Simulation summary

hybrid DFT (HSE06) gives the (110) surface of CrMnIrSi (F-43m) (4.1 Å film) a density of states within about 0.2 eV of the Fermi energy of 0.298 states/eV per atom, a spin polarization around the Fermi energy of -2.62 % and a max. atomic spin moment m_s of 4.419 μ_B.
DFT (PBEsol) gives the (10-10) surface of ScAgSn (P63mc) (7.9 Å film) a density of states within about 0.2 eV of the Fermi energy of 0.749 states/eV per atom.
hybrid DFT (HSE06) predicts that the O5 S2 Ti2 Y2(1 0 1) surface (I4/mmm) (3.7 Å film) has a computed bandgap of 2.68 eV. Measurements on bulk O5 S2 Ti2 Y2 (I4/mmm) find a band gap of 1.9 eV.
hybrid DFT (HSE06) predicts that the Al1 Mg2 Pd5(1 0 0) surface (Pbam) (13.5 Å film) has a work function Φ of 4.04 eV.
WC gives Nb substituting for Ga in Ga2S2Te (I41md) (1 in 16) a computed energy gap between occupied and unoccupied states of 0.554 eV.
DFT (r2SCAN) predicts that Ge5 Ni5 Pt3 Si3 (Cm) has a lattice parameter a of 11.84 Å, a cell length b of 6.998 Å and a lattice parameter c of 5.409 Å.
PET-MAD-S 1.6 (machine-learned potential) predicts that Ag1 As2 Li1 Ra1 (F222) has an isotropic shear modulus μ (Hill approximation) of 29.31 GPa, an E_VRH of 73.74 GPa, a ν_VRH of 0.258, a polycrystalline longitudinal elastic wave velocity v_l of 3.634 km/s, a transverse acoustic velocity v_T in polycrystalline form of 2.075 km/s and a θ_D from elastic constants of 238.2 K.
DFT (PBEsol) predicts that the Co4 Ni3 Pd1(0 1 0) surface (C2/m) (3.8 Å film) has a density of states within about 0.2 eV of the Fermi energy of 1.413 states/eV per atom and a max. atomic spin moment m_s of 1.941 μ_B.
DSH gives Cd2 Mg1 Se3 (Cm) a computed largest gap near E_F of 2.457 eV and a computed energy gap between occupied and unoccupied states of 2.457 eV.
DFT (PBEsol) predicts that neutral C in an interstitial position in Ga1 Si1 Sr1 (I41md) (30-atom cell) has a density of states within about 0.4 eV of the Fermi energy of 0.376 states/eV per atom.
r2SCAN+rVV10 gives O substituting for N (next to 5 In and 1 Sc) in ScInN2 (Pmma) (1 in 16) a substitutional energy of -2.14 eV.
DFT (LDA) gives ZrNb2CN2 (P-3m1) a density of states within about 0.2 eV of the Fermi energy of 0.406 states/eV per atom.
hybrid DFT (HSE06) predicts that S2 Se1 Te5 W4 (Cm) has a computed bandgap of 1.15 eV.
hybrid DFT (HSE06) gives the Cu1 La1 Y2(1 1 0) surface (P4/mmm) (9.9 Å film) a work function Φ of 3.00 eV.
DFT (PBEsol) predicts that the Br1 F2 Rb1(11-20) surface (R-3m) (9.1 Å film) has an E_vac − E_VBM of 6.09 eV.
DFT (PBEsol) gives a neutral Au vacancy (site 2 of 3) in Au7 Mn1 (I4/mmm) (32-atom cell, Au-rich) a defect formation energy of 0.75 eV.
DFT (PBEsol) predicts that Cu4 S1 Te5 Zr2 (Cm) has an E_form of -0.58 eV atom⁻¹.
sX-LDA gives the (10-10) surface of Rb2KRhCl6 (P-3m1) (12.1 Å film) a computed bandgap of 3.76 eV.
DFT (r2SCAN) predicts that Li substituting for Pt in Pt1 Rb2 Te2 (C2/m) (1 in 7) has a substitutional energy of 0.05 eV.
MACE-MPA-0 (machine-learned potential) predicts that neutral N in an interstitial position in Rh (27-atom cell, from the pure elements) has a defect formation energy of 1.51 eV.
DFT (r2SCAN) predicts that F substituting for O (next to 4 Sn) in a sheet of Cu1 O4 Sn3 (1 in 16) (remark: doubtful) has a work function Φ of 4.42 eV.
DFT (PBEsol) gives Ir3Co (Imm2) a lattice parameter a of 2.692 Å, a cell length b of 8.556 Å, a lattice parameter c of 4.637 Å, a mass density of 19.76 g/cc, a mean nearest-neighbor separation of 2.634 Å and a shortest interatomic distance of 2.634 Å.
r2SCAN+SOC gives the (10-10) surface of Ta3Nb3Pt2 (R32) (10.5 Å film) (remark: doubtful: it includes the strain energy of another functional's geometry) a surface formation energy of 2.70 J m⁻².
DFT (r2SCAN) gives Cs2 K2 Na4 Se1 Te3 (Pm) a computed bandgap of 2.42 eV.